Within r2SCAN, AlNi₇As₂Te₂ [I4/mmm] is found to have an interband imaginary permittivity ε″ at 0.5 eV of 43, an interband imaginary permittivity ε″ at 0.75 eV of 44, an interband imaginary permittivity ε″ at 1 eV of 69, an interband imaginary permittivity ε″ at 1.25 eV of 50, an interband imaginary permittivity ε″ at 1.5 eV of 30 and an interband imaginary permittivity ε″ at 2 eV of 17.

Within r2SCAN, Al₂Au₄Zr [Pnma] is found to have an average net Bader charge per Zr atom of 1.75 e, an average net Bader charge per Au atom of -1.40 e and an average net Bader charge per Al atom of 1.92 e.

121Sb Mössbauer spectroscopy of Sc₂SbP [P6₃/mmc] was studied in r2SCAN, where its Sb IS vs. InSb equals 1.06 mm/s, its Sb quadrupole coupling constant equals 2.29 mm/s, its electric field gradient Vzz at Sb equals -5.22 ×10²¹ V/m² and its electric field gradient asymmetry η at the antimony nucleus equals 0.00.

Within r2SCAN, BaSn2IF5 [Pmma] is found to have an electric field gradient Vzz at Ba of -8.47 ×10²¹ V/m², an electric field gradient asymmetry η at the barium nucleus of 0.37, a magnitude of the Ba quadrupole coupling constant of 48.3 MHz, a max. NQR freq. (Ba) of 24.7 MHz, an electric field gradient Vzz at Sn of -18.0 ×10²¹ V/m² and an electric field gradient asymmetry η at the tin nucleus of 0.02.

EuNaP₂O₇ [P2₁/c] was studied in r2SCAN, where its electric field gradient Vzz at Na equals 0.93 ×10²¹ V/m², its electric field gradient asymmetry η at the sodium nucleus equals 0.63, its magnitude of the Na quadrupole coupling constant equals 2.33 MHz and its max. NQR freq. (Na) equals 1.24 MHz.

Within r2SCAN, Hf2SiP3 [P-4m2] is found to have a N(EF) including spin-orbit coupling of 0.25 per eV per atom and an E_coh (SOC) of 5.41 eV/atom.

Ga₃Zn [Pm3̄m] was studied in r2SCAN, where its interband imaginary permittivity ε″ at 0.5 eV equals 83, its interband imaginary permittivity ε″ at 0.75 eV equals 92, its interband imaginary permittivity ε″ at 1 eV equals 107, its interband imaginary permittivity ε″ at 1.25 eV equals 103, its interband imaginary permittivity ε″ at 1.5 eV equals 42 and its interband imaginary permittivity ε″ at 2 eV equals 14.

Within r2SCAN, Pd₂BaGe [R3̄m] is found to have a shortest Pd–Ge bond length of 2.59 angstrom and a shortest Ba–Pd bond length of 3.30 angstrom.

Within r²SCAN shifted to the HSE06 gap, KSeO₃F [P3̄m1] is found to have a zero-frequency electronic refractive index of 1.48, a high-frequency dielectric constant of 2.18, a refractive index at 589 nm of 1.49, a long-wavelength refractive-index anisotropy of 0.075, a birefringence (λ = 589 nm) of 0.080 and a reciprocal dispersive power of 54.

Within r2SCAN, La₂LiAsO₆ [C2/m] is found to have an E_hull of 2 meV/atom, a crystal binding energy relative to isolated atoms of 5.78 eV/atom and a crystallographic density Dx of 6.63 g/cc.

Within r2SCAN, Sc₃CBi [Cmmm] is found to have a bulk resistivity times mean free path along the axis where the product is largest of 39.6 ×10⁻¹⁶ Ω m² and a current spin polarization of -4 %.

Ti2FeGa2 [I41/amd] was studied in r2SCAN, where its shortest Ti–Fe bond length equals 2.41 angstrom and its shortest Fe–Ga bond length equals 2.46 angstrom.

Cu9Ag [Cmmm] was studied in r2SCAN, where its interband imaginary permittivity ε″ at 0.5 eV equals 14, its interband imaginary permittivity ε″ at 0.75 eV equals 3.3, its interband imaginary permittivity ε″ at 1 eV equals 1.3, its interband imaginary permittivity ε″ at 1.25 eV equals 0.60, its interband imaginary permittivity ε″ at 1.5 eV equals 0.37 and its interband imaginary permittivity ε″ at 2 eV equals 7.3.

C₆H₅O₃N [P2₁/m] was studied in r²SCAN+rVV10, where its shortest H–O bond length equals 1.04 angstrom, its shortest C–H bond length equals 1.08 angstrom, its shortest C–O bond length equals 1.21 angstrom, its shortest O–N bond length equals 1.32 angstrom and its shortest C–N bond length equals 1.35 angstrom.

Al₄Pt₃La₂Si [P4̄m2] was studied in r2SCAN, where its spectral width of the hyperbolic regime equals 0.00 eV and its average imaginary part of the interband relative permittivity (800–2500 nm) equals 39.

Within r2SCAN, Ca3La2Pd2 [C2/m] is found to have a bulk resistivity times mean free path along the axis where the product is largest of 26.1 ×10⁻¹⁶ Ω m² and a current spin polarization of 7 %.